First-principles data

Crystal; Functional; Remark; Result
cubic KCl(100)/cubic Ca4Al6O13(100); r2SCAN+rVV10; -; "work of separation per unit area 0.626 J/m2; minimum distance across the interface d_min 2.40 Å; interface dipole Δ -0.255 eV"
cubic KMgF3(110)/cubic CsF(100), lattice match 2; r2SCAN+rVV10; -; "work of separation per unit area 0.394 J/m2; minimum distance across the interface d_min 1.94 Å; interface dipole Δ 1.67 eV"
cubic Pt(100)/cubic SrS(100); r2SCAN+rVV10; this method failed a lab check: work of separation; work of separation per unit area 1.73 J/m2
P63/mmc Mg(0001) on R-3m LiPb(10-11); r2SCAN+rVV10; -; "work of separation per unit area 1.13 J/m2; minimum distance across the interface d_min 2.90 Å; work function of Mg minus that of LiPb -0.160 eV"
cubic Ag(111)/tetragonal SnO2(101), lattice match 3; r2SCAN+rVV10; this method failed a lab check: work of separation; work of separation per unit area 1.34 J/m2
F-43m InAs(100) on I-4 Cu2ZnGeTe4(001); r2SCAN+rVV10; -; "work of separation per unit area 1.42 J/m2; minimum distance across the interface d_min 2.35 Å"
cubic Si(111)/tetragonal SrAu2O4(110); r2SCAN+rVV10; -; "work of separation per unit area 3.88 J/m2; minimum distance across the interface d_min 1.58 Å; interface dipole Δ -1.12 eV"
cubic NdCd(100)/cubic NaCl(100); r2SCAN+rVV10; this method failed a lab check: work of separation; work of separation per unit area 0.795 J/m2
Cmcm Y3Ge4(001) on P63mc GaN(10-10); r2SCAN+rVV10; this method failed a lab check: work of separation; work of separation per unit area 2.51 J/m2
cubic NaCl(100)/rhombohedral Ba3As2O8(01-12); r2SCAN+rVV10; -; "work of separation per unit area 0.485 J/m2; minimum distance across the interface d_min 2.28 Å; interface dipole Δ 0.714 eV"
cubic Cu(111)/rhombohedral GaF3(0001), lattice match 3; r2SCAN+rVV10; this method failed a lab check: work of separation; work of separation per unit area 1.04 J/m2
Fm-3m CaO(100) on P21/m Zn3Mo2O9(10-2), fit 2; r2SCAN+rVV10; -; "work of separation per unit area 0.859 J/m2; minimum distance across the interface d_min 1.97 Å; interface dipole Δ -1.72 eV"
Fm-3m KF(100) on P-3m1 MgBr2(0001); r2SCAN+rVV10; -; "work of separation per unit area 0.170 J/m2; minimum distance across the interface d_min 3.34 Å; interface dipole Δ -0.0712 eV"
hexagonal FeSn(0001)/orthorhombic AlGaN2(010) [wurtzite (10-10)]; r2SCAN+rVV10; this method failed a lab check: work of separation; work of separation per unit area 2.10 J/m2
Fm-3m TaN(100) on I41/amd HfSiO4(110); r2SCAN+rVV10; this method failed a lab check: work of separation; work of separation per unit area 1.48 J/m2
Ibam SiS2(110) on Fd-3m Ge(100), fit 2; r2SCAN+rVV10; -; "work of separation per unit area 0.279 J/m2; minimum distance across the interface d_min 2.78 Å; interface dipole Δ -0.528 eV"
trigonal CaO2H2(0001)/cubic HfO2(111); r2SCAN+rVV10; -; "work of separation per unit area 0.488 J/m2; minimum distance across the interface d_min 1.70 Å; interface dipole Δ -1.65 eV"
Sn(100) bonded to ζ-Fe2N-type V2C(111); r2SCAN+rVV10; -; "interface separation energy 2.47 J/m2; interfacial work of adhesion (bounded above by 2γ of the metal) 1.19 J/m2; contact angle 0 °; interface spacing 1.63 Å"
HfO2(110) [Pca2_1]/rhombohedral KPrS2(10-14); r2SCAN+rVV10; -; "work of separation per unit area 0.985 J/m2; minimum distance across the interface d_min 2.31 Å; interface dipole Δ -0.252 eV"
orthorhombic BaPd(010)/cubic Nb3Al2C(100); r2SCAN+rVV10; -; "work of separation per unit area 1.78 J/m2; minimum distance across the interface d_min 2.13 Å; work function of BaPd minus that of Nb3Al2C -1.84 eV"
hexagonal Ti(10-10)/cubic Cr(100); r2SCAN+rVV10; -; "work of separation per unit area 4.15 J/m2; minimum distance across the interface d_min 2.50 Å; work function of Ti minus that of Cr -5.63e-05 eV"
monoclinic MoTe2(001)/tetragonal YVO4(100); r2SCAN+rVV10; this method failed a lab check: work of separation; work of separation per unit area 0.390 J/m2
P4/mmm FeNi(100) on Pm-3m SrZrO3(110); r2SCAN+rVV10; this method failed a lab check: work of separation; work of separation per unit area 2.04 J/m2
Fm-3m Ir2P(111) on Cmcm BaCu4S3(010); r2SCAN+rVV10; this method failed a lab check: work of separation; work of separation per unit area 1.29 J/m2
cubic RbCaF3(110)/cubic CaF2(110); r2SCAN+rVV10; -; "work of separation per unit area 0.784 J/m2; minimum distance across the interface d_min 2.25 Å; interface dipole Δ 1.15 eV"
rhombohedral ZnPtF6(01-12)/cubic Lu2O3(100); r2SCAN+rVV10; -; "work of separation per unit area 1.56 J/m2; minimum distance across the interface d_min 1.82 Å; interface dipole Δ 2.52 eV"
P63/mmc BN(0001) on R-3m YOF(0001); r2SCAN+rVV10; -; "work of separation per unit area 0.313 J/m2; minimum distance across the interface d_min 2.84 Å; interface dipole Δ -0.169 eV"
I-42d CuInS2(101) on P63/mmc InGaO3(11-20); r2SCAN+rVV10; -; "work of separation per unit area 0.982 J/m2; minimum distance across the interface d_min 2.00 Å; interface dipole Δ 1.10 eV"
rhombohedral CdCl2(0001)/trigonal AgScSe2(10-10); r2SCAN+rVV10; -; "work of separation per unit area 0.196 J/m2; minimum distance across the interface d_min 3.62 Å; interface dipole Δ -0.107 eV"
cubic NaCl(110)/tetragonal ZnF2(100); r2SCAN+rVV10; -; "work of separation per unit area 0.660 J/m2; minimum distance across the interface d_min 2.12 Å; interface dipole Δ -1.53 eV"
hexagonal Co(0001)/cubic HfC(100), lattice match 2; r2SCAN+rVV10; -; "work of separation per unit area 3.02 J/m2; minimum distance across the interface d_min 1.97 Å; work function of Co minus that of HfC 0.787 eV"
cubic CsPbBr3(100)/cubic PbS(100); r2SCAN+rVV10; -; "work of separation per unit area 0.500 J/m2; minimum distance across the interface d_min 2.92 Å; interface dipole Δ 0.527 eV"